Simulation summary

- K5NaAu2O2 in I4/mmm: PBEsol (remark: doubtful: the cell and its end members may not have kept one structure) energy of mixing from K3AuO and Na3AuO in the Pm-3m structure 2.665 meV/atom
- wurtzite CdTe in P63mc, As_Te, 1/18 substitution: revPBE+D3(BJ) (remark: doubtful: it includes the strain energy of another functional's geometry) substitution energy 1.45 eV